DFT results

Sr₄Ru₃O₁₂(0001) (R3̄, #148) was studied in RPBE (remark: on (0001), next to O and Sr), where its DFT-RPBE H₂ dissociation barrier starting from the gas-phase molecule equals 0.82 eV and its RPBE transition-state energy for H₂ dissociation equals 0.82 eV.
PdBi(112̄2) (P6₃/mmc, #194) was studied in RPBE (remark: on (11−22), next to Pd), where its DFT-RPBE H₂ dissociation barrier starting from the gas-phase molecule equals 0.65 eV, its RPBE transition-state energy for H₂ dissociation equals 0.65 eV and its RPBE energy of H₂ fragments coadsorbed on neighboring sites equals 0.55 eV.
The (112) surface of TiPt2Zn (I4/mmm) was studied in RPBE (remark: on (112), next to Ti), where its DFT-RPBE H₂ dissociation barrier starting from the gas-phase molecule equals 0.34 eV, its ΔE‡(H₂* dissociation, RPBE) equals 0.44 eV and its RPBE transition-state energy for H₂ dissociation equals 0.34 eV.
Sc₂Ru₃RhAl₄(0 0 1) (Amm2, #38) was studied in RPBE (remark: on the second side of (001), next to Al and Ru), where its DFT-RPBE H₂ dissociation barrier starting from the gas-phase molecule equals 0.87 eV, its RPBE transition-state energy for H₂ dissociation equals 0.87 eV and its RPBE energy of H₂ fragments coadsorbed on neighboring sites equals -0.17 eV.
The (112) surface of NiCu6Ge (P4/mmm) was studied in RPBE (remark: on (112), nearest to Ni), where its DFT-RPBE H₂ dissociation barrier starting from the gas-phase molecule equals 0.07 eV.
The (011) surface of Co2NiGe3 (Pnma) was studied in RPBE (remark: on (011), nearest to Co), where its DFT-RPBE H₂ dissociation barrier starting from the gas-phase molecule equals 0.18 eV.